GGA-PBEsol run on RhMn3Te8 (rhodium manganese telluride), 2D slab finished: a-axis length = 7.280 Å, thickness excluding van der Waals radii = 3.157 Å
r²SCAN run on ordered Sn0.125Si0.375Ge0.5 (space group No. 6), C on the Ge site (C_Ge) (site 6 of 8), 1 in every 16 substituted finished: a-axis length = 6.925 Å, b-axis length = 3.958 Å, cell length c = 13.13 Å, average nearest-neighbor distance at the 4-coordinate dopant site = 2.127 Å, volumetric strain based on volume per atom = -3.839 %
r²SCAN run on Hf2Ti5N7 (hafnium titanium nitride) (space group No. 166), O on the N site (O_N) (site 1 of 4), dopant: O, 14.3% finished: a-axis length = 3.031 Å, average nearest-neighbor distance at the 6-coordinate dopant site = 2.318 Å, volumetric strain based on volume per atom = 0.003 %
r²SCAN run on HfNiAl intermetallic (space group No. 189), Fe on the Ni site (Fe_Ni) (6-fold site), 1 in every 9 substituted finished: a-axis length = 6.817 Å, cell length c = 3.433 Å, average nearest-neighbor distance at the 6-coordinate dopant site = 2.458 Å, volumetric strain based on volume per atom = -0.017 %